Q: What does PBEsol give for an unsupported (0001) film with a thickness of 1.19 nm, made of Co (space group P63/mmc) (6 layers of atoms, upper face decorated with ordered hydrogen adatoms at an areal density of 9.6 nm⁻²) (remark: not checked against measurements)?
A: The surface binding energy per adsorbed H atom with respect to ½ H2 (negative if favourable, not ZPE-corrected) is -0.73 eV.